DFT results

Calculations on the gas-phase reaction Te(OiPr)2 → Te(OiPr) + OiPr with PBE0-D3(BJ) (remark: not checked against measurements) yield a bond dissociation enthalpy at 298 K of 230.4 kJ/mol and a reaction entropy at 298 K and 1 bar of 198 J/(mol K).
Calculations on the gas-phase reaction Ca(OEt)2 → Ca(OEt) + OEt with ωB97M-V//PBE0-D3(BJ) (remark: not checked against measurements) yield a bond dissociation enthalpy at 298 K of 399.9 kJ/mol, a Gibbs energy of reaction at 298 K and 1 bar of 354 kJ/mol, a Gibbs energy of reaction at 500 K and 1 bar of 320 kJ/mol and a Gibbs energy of reaction at 700 K and 1 bar of 286 kJ/mol.
Calculations on the gas-phase reaction Al(SiMe3)Cl2 → AlCl2 + SiMe3 with PBE0-D3(BJ) (remark: not checked against measurements) yield a bond dissociation enthalpy at 298 K of 289.0 kJ/mol and a reaction entropy at 298 K and 1 bar of 162 J/(mol K).
With CCSD(T)//PBE0-D3(BJ), we obtain for the gas-phase reaction CdEt → Cd + Et a bond dissociation enthalpy at 298 K of 20.3 kJ/mol.
With PBE0-D3(BJ), we obtain for the gas-phase reaction W(OMe)6 → W(OMe)5 + OMe (remark: not checked against measurements) a bond dissociation enthalpy at 298 K of 306.0 kJ/mol and a reaction entropy at 298 K and 1 bar of 201 J/(mol K).
Calculations on the gas-phase reaction CuCp(SMe2) → CuCp + Me2S with PBE0-D3(BJ) (remark: this method missed its lab check) yield a bond dissociation enthalpy at 298 K of 164.2 kJ/mol and a reaction entropy at 298 K and 1 bar of 141 J/(mol K).
Calculations on the gas-phase reaction MoCl5(py) → MoCl5 + pyridine (py: pyridine) with ωB97M-V//PBE0-D3(BJ) (remark: this method missed its lab check) yield a bond dissociation enthalpy at 298 K of 106.2 kJ/mol, a Gibbs energy of reaction at 298 K and 1 bar of 56 kJ/mol, a Gibbs energy of reaction at 500 K and 1 bar of 20 kJ/mol and a Gibbs energy of reaction at 700 K and 1 bar of -15 kJ/mol.
Calculations on the gas-phase reaction Si(NMe2)3(Me-amd) → Si(NMe2)3 + Me-amd (Me-amd: N,N'-dimethylacetamidinato) with ωB97M(2)//PBE0-D3(BJ) (remark: not checked against measurements) yield a bond dissociation enthalpy at 298 K of 422.0 kJ/mol.
With CCSD(T)//PBE0-D3(BJ), we obtain for the gas-phase reaction TiH(OMe)3 → Ti(OMe)3 + H (remark: not checked against measurements) a bond dissociation enthalpy at 298 K of 256.5 kJ/mol.
Calculations on the gas-phase reaction LaCl3(CO) → LaCl3 + CO with PBE0-D3(BJ) (remark: not checked against measurements) yield a bond dissociation enthalpy at 298 K of 44.5 kJ/mol and a reaction entropy at 298 K and 1 bar of 132 J/(mol K).
With PBE0-D3(BJ), we obtain for the gas-phase reaction AlMe2(OCH2CF3) → AlMe2 + OCH2CF3 (remark: not checked against measurements) a bond dissociation enthalpy at 298 K of 475.9 kJ/mol and a reaction entropy at 298 K and 1 bar of 173 J/(mol K).
Calculations on the gas-phase reaction SiCl(NMe2)3 → Si(NMe2)3 + Cl with PBE0-D3(BJ) yield a bond dissociation enthalpy at 298 K of 485.8 kJ/mol and a reaction entropy at 298 K and 1 bar of 142 J/(mol K).